According to r2SCAN+rVV10//rev-vdW-DF2, Ni₂Si(010) (Pnma, no. 62) (axes: 5.0 × 3.7 × 7.0 Å) (remark: not checked against measurements) has an E_surf of 2.53 J m⁻².

According to rev-vdW-DF2//r2SCAN+rVV10, the reaction [C2F3O2]* + Hf(NMe2)4 → NMe2* + [C2F3O2]Hf(NMe2)3 (Hf(NMe2)4 = tetrakis(dimethylamido)hafnium) at a full inhibitor layer of CF3COOH (bound by CF3COOH + NH2* → C2O2F3* + NH3; 3.4 per nm²), less one molecule per cell, on amorphous Si₃N₄, surface groups: 4.3 NH₂/nm² + 4.3 NH/nm² (cell footprint 1.16 nm²) (remark: not checked against measurements; an unconfirmed saddle; its edge-sharing tetrahedra may be unusually reactive; one patch of a glass that a learned potential made; the slab has a lower form) has a ΔETS (vs. separated reactants) of 1.54 eV and a surface reaction barrier starting from the adsorbed state of 2.21 eV.

At the HSE06 on r2SCAN+rVV10 geometries level, Sr-doped polar orthorhombic ZrO₂ (Pca2₁) with Sr on 3.12% of cation sites and charge-compensating vacancies on 1.56% of O sites (εxx = εyy = +1% referred to the polar phase's (111) plane, this phase's own lowest-energy orientation, one SQS realization, Zr₃₁SrO₆₃) (remark: not checked against measurements) shows a relative energy with respect to the ferroelectric Pca2_1 film of 0.0 meV per formula unit.

At the transition-state theory on r2SCAN+rVV10 (no better than guessing on published processes) level, the initial uptake of bis(ethylcyclopentadienyl)ruthenium after the inhibitor butanal (100 Pa; a layer with a one-molecule gap in each cell wherever it stays) on clean Ru(0001) vs. AlN(0001) with 75% of the surface Al atoms terminated by NH₂ and 25% by NH₃ (under 10 Pa of precursor) (remark: this method missed its lab check on sticking probabilities; first steps on ideal surfaces, not a film's selectivity; this approach missed its lab check on selectivity; uptake on AlN is rough; uptake on Ru(0001) may be too high) shows a log10 of the Ru(0001)/AlN uptake rate ratio at 150 °C of 36.6, a log10 of the Ru(0001)/AlN uptake rate ratio at 250 °C of 30.5 and a log10 of the Ru(0001)/AlN uptake rate ratio at 350 °C of 26.2.

According to HSE06, interstitial Cu in FeSi-type RuSi (P213) (remark: a lower state may be missing; a further charge may be stable; this method missed its lab check) has a highest stable charge q of 1 e and a lowest thermodynamically stable charge state of 0.00 e.

At the harmonic transition-state theory on optB88-vdW//rev-vdW-DF2 level, the reaction MoNCl2* → MoNCl* + Cl* on Mo/N-terminated β-Mo2N(001) (remark: the same calculation in rev-vdW-DF2 missed its lab check on barriers) shows a log10 of the rate constant of the forward reaction in s⁻¹ at 200 °C of 8.9, a log10 of the rate constant of the forward reaction in s⁻¹ at 300 °C of 9.6, a log10 of the rate constant of the forward reaction in s⁻¹ at 400 °C of 10.1 and a log10 kb (s⁻¹ per site, unit coverages) at 300 °C of 7.4.

At the r2SCAN-D4/SMD//B3LYP-D4 with no outer waters level, the ligand exchange reaction [Ru(H₂O)₆]³⁺ + NO₂⁻ → [Ru(NO₂)(H₂O)₅]²⁺ + H₂O in water (ligand, in any protonation state: nitrite) (remark: the same calculation in ωB97M-V/SMD missed its lab check; the method's mean absolute error on like measurements is 8.8 log units) shows a log10 of the complex formation constant at 25 °C of 21.7.

According to HSE06, an O vacancy near the interface of monoclinic HfO2(001) on amorphous SiO2 (0.7 Å into the monoclinic HfO2 from interface 1, at a site bonded to 2 Hf) (remark: one site in one model; this method missed its lab check) has a +2/+1 transition energy with respect to the valence-band top of monoclinic HfO₂ of 3.91 eV, a (+2/+1) charge transition level below the CBM of monoclinic HfO₂ of 1.77 eV, a (+2/+1) charge transition level above the VBM of amorphous SiO₂ of 4.46 eV, a (+2/+1) charge transition level below the CBM of amorphous SiO₂ of 3.01 eV, a +1/0 transition energy with respect to the valence-band top of monoclinic HfO₂ of 4.51 eV and a (+1/0) charge transition level below the CBM of monoclinic HfO₂ of 1.17 eV.